DFT results

scalar-relativistic PBE0 predicts that an isolated Ne⁰–Y⁰ atom pair (lowest state found, E(AB) − E(A) − E(B)) (remark: not checked against measurements) has an interaction energy (0.2 Å apart) of 7482.7 eV, an interaction energy (0.25 Å apart) of 4698.9 eV, an interaction energy (0.3 Å apart) of 3075.6 eV, an interaction energy (0.35 Å apart) of 2095.0 eV, an interaction energy (0.4 Å apart) of 1483.5 eV and an interaction energy (0.45 Å apart) of 1087.2 eV. scalar-relativistic r²SCAN predicts that an isolated P⁰–Cu⁰ atom pair (lowest state found, E(AB) − E(A) − E(B)) (remark: not checked against measurements) has an interaction energy (1.8 Å apart) of -1.819 eV and an interaction energy (2 Å apart) of -2.536 eV. scalar-relativistic CCSD(T) predicts that an isolated pair of neutral K and Zn atoms (lowest electronic state found, relative to the separate atoms) (remark: not checked against measurements) has an interaction energy (0.5 Å apart) of 1091.6 eV, an interaction energy (0.6 Å apart) of 580.1 eV, an interaction energy (0.7 Å apart) of 328.6 eV, an interaction energy (0.8 Å apart) of 200.8 eV, an interaction energy (0.9 Å apart) of 129.8 eV and an interaction energy (1 Å apart) of 86.55 eV. scalar-relativistic MP2 gives an isolated He⁰–Ge⁰ atom pair (lowest state found, E(AB) − E(A) − E(B)) (remark: not checked against measurements) an interaction energy (0.3 Å apart) of 537.3 eV, an interaction energy (0.35 Å apart) of 369.6 eV, an interaction energy (0.4 Å apart) of 265.9 eV, an interaction energy (0.45 Å apart) of 198.0 eV, an interaction energy (0.5 Å apart) of 150.8 eV and an interaction energy (0.6 Å apart) of 90.09 eV.